Computed values

| Compound | Case | Theory | Mean Ho charge state from Bader partitioning, positive for electron loss [e] | Mean Zr charge state from Bader partitioning, positive for electron loss [e] | Mean O charge state from Bader partitioning, positive for electron loss [e] |
|---|---|---|---|---|---|
| P21/c ZrO2 with 6.25% of the cations replaced by Ho, charge-balanced by O vacancies at 1.56% site concentration | stress-free, one quasi-random Zr30Ho2O63 cell | r2SCAN+rVV10 | 2.20 | 2.68 | -1.35 |